First-principles data

AlN(10-10) with one NH$_2$ on each surface Al atom and one H on each surface N atom, surface N atom (bonded to 3 Al, and to Al of the adsorbate; 1.7 Å below the adsorbate-free surface's top heavy atom) beside the adsorbed product of the step N-AlMe2* + NH3 → N-AlMe(NH2)* + CH4 (earlier: AlMe3 monomer binds at N-H and loses Me as CH4), surface coverage 1.08 nm⁻² by r²SCAN on r²SCAN+rVV10 geometries (remark: the product may have lower forms) → net Bader charge of the nitrogen atom in the ground state -2.41 e, net Bader charge of the core-ionized nitrogen atom, core-hole charge included -1.77 e